Computed values

formula; symmetry; method; volume [Å³/atom]
CeRu2Sb2; I4/mmm; r2SCAN; 21.6
ZrRu5Si4; P4/mmm; SOGGA; 13.1